Calculated properties

triclinic ZrNa<sub>2</sub>Ge<sub>2</sub>SO<sub>6</sub> [P1], near configuration
functional: HSE06 hybrid DFT
calculated widest gap near the Fermi level: 4.595 eV
calculated gap between filled and empty levels: 4.595 eV